| crystal | functional | remark | result |
|---|---|---|---|
| InPb/amorphous ZrO2 interface | r2SCAN meta-GGA | a learned potential made the glass; this method failed a lab check: effective work function on HfO₂ | effective work function 4.030 eV |
| crystalline NbZrC2/amorphous ZrO2 interface | r2SCAN meta-GGA | a learned potential made the glass; this method failed its lab check | effective work function 3.918 eV |
| crystalline ZrC/amorphous HfSiO4 interface, with 4.5 O/nm² at the interface | r2SCAN meta-GGA | a learned potential made the glass; this method failed its lab check | effective work function 3.799 eV |
| Al3Ru on amorphous Al2O3 | r2SCAN meta-GGA | a learned potential made the glass; this method failed a lab check: effective work function on HfO₂ | effective work function 3.618 eV |
| crystalline AgTa/amorphous Al2O3 interface, with 7 O/nm² at the interface | r2SCAN meta-GGA | a learned potential made the glass; this method failed its lab check | effective work function 4.431 eV |
| crystalline V3Zr/amorphous HfSiO4 interface, with 2 O/nm² at the interface | r2SCAN meta-GGA | a learned potential made the glass; this method failed its lab check | effective work function 3.899 eV |
| crystalline W3V/amorphous ZrO2 interface | r2SCAN meta-GGA | a learned potential made the glass; this method failed its lab check | effective work function 4.091 eV |
| largely disordered AlCd/amorphous HfO2 interface | r2SCAN meta-GGA | a learned potential made the glass; this method failed its lab check | effective work function 3.657 eV |
| crystalline Nb3ZrN4/amorphous Al2O3 interface, with 7 O/nm² at the interface | r2SCAN meta-GGA | a learned potential made the glass; this method failed its lab check | effective work function 5.276 eV |
| crystalline Zr3TaN4/amorphous HfO2 interface, with 2 O/nm² at the interface | r2SCAN meta-GGA | a learned potential made the glass; this method failed its lab check | effective work function 3.856 eV |
| crystalline W3MoN4/amorphous ZrO2 interface | r2SCAN meta-GGA | a learned potential made the glass; this method failed its lab check | effective work function 3.925 eV |
| Sn on amorphous HfO2 | r2SCAN meta-GGA | a learned potential made the glass; this method failed a lab check: effective work function on HfO₂ | effective work function 4.198 eV |
| crystalline WAlN2/amorphous ZrO2 interface, with 4.5 O/nm² at the interface | r2SCAN meta-GGA | a learned potential made the glass; this method failed its lab check | effective work function 3.955 eV |
| CrSi3 on amorphous Al2O3 | r2SCAN meta-GGA | a learned potential made the glass; this method failed a lab check: effective work function on HfO₂ | effective work function 4.227 eV |
| crystalline BeNi/amorphous HfO2 interface | r2SCAN meta-GGA | a learned potential made the glass; this method failed its lab check | effective work function 4.143 eV |
| crystalline Ni3Nb/amorphous Al2O3 interface, with 2 O/nm² at the interface | r2SCAN meta-GGA | a learned potential made the glass; this method failed its lab check | effective work function 4.495 eV |
| AuCr/amorphous SiO2 interface | r2SCAN meta-GGA | a learned potential made the glass | effective work function 4.322 eV; work function of the parted electrode 4.628 eV; unrelaxed work of separation 0.242 J/m² |
| crystalline RuW on amorphous Al2O3 with 4.5 O/nm² between them | r2SCAN meta-GGA | a learned potential made the glass; this method failed its lab check | effective work function 4.942 eV |
| crystalline TiWN2 on amorphous HfO2 with 2 O/nm² between them | r2SCAN meta-GGA | a learned potential made the glass; this method failed its lab check | effective work function 4.425 eV |
| largely disordered ScZn on amorphous HfO2 with 4.5 O/nm² between them | r2SCAN meta-GGA | a learned potential made the glass; this method failed its lab check | effective work function 3.580 eV |
| CoOs/amorphous HfO2 interface | r2SCAN meta-GGA | a learned potential made the glass; this method failed a lab check: effective work function on HfO₂ | effective work function 4.445 eV |
| largely disordered Tl3Ni/amorphous HfO2 interface, with 2 O/nm² at the interface | r2SCAN meta-GGA | a learned potential made the glass; this method failed its lab check | effective work function 4.459 eV |
| Pd/amorphous HfO2 interface | r2SCAN meta-GGA | a learned potential made the glass; this method failed a lab check: effective work function on HfO₂ | effective work function 4.937 eV |
| Cu3Ta on amorphous SiO2 | r2SCAN meta-GGA | a learned potential made the glass | effective work function 4.035 eV; work function of the parted electrode 4.167 eV; unrelaxed work of separation 0.566 J/m² |
| largely disordered Ni3Zr/amorphous ZrO2 interface, with 2 O/nm² at the interface | r2SCAN meta-GGA | a learned potential made the glass; this method failed its lab check | effective work function 3.813 eV |
| crystalline W3TiN4 on amorphous ZrO2 with 4.5 O/nm² between them | r2SCAN meta-GGA | a learned potential made the glass; this method failed its lab check | effective work function 4.628 eV |
| Zr3Pt/amorphous ZrO2 interface | r2SCAN meta-GGA | a learned potential made the glass; this method failed a lab check: effective work function on HfO₂ | effective work function 3.664 eV |
| Nb3Zn/amorphous ZrO2 interface | r2SCAN meta-GGA | a learned potential made the glass; this method failed a lab check: effective work function on HfO₂ | effective work function 3.857 eV |
| Y3Pd/amorphous Al2O3 interface | r2SCAN meta-GGA | a learned potential made the glass; this method failed a lab check: effective work function on HfO₂ | effective work function 3.444 eV |
| largely disordered Zr3Sr/amorphous Al2O3 interface, with 2 O/nm² at the interface | r2SCAN meta-GGA | a learned potential made the glass; this method failed its lab check | effective work function 3.296 eV |
| crystalline Nb3TiN4/amorphous Al2O3 interface | r2SCAN meta-GGA | a learned potential made the glass; this method failed its lab check | effective work function 3.518 eV |
| largely disordered Au3Ir/amorphous HfO2 interface, with 4.5 O/nm² at the interface | r2SCAN meta-GGA | a learned potential made the glass; this method failed its lab check | effective work function 6.340 eV |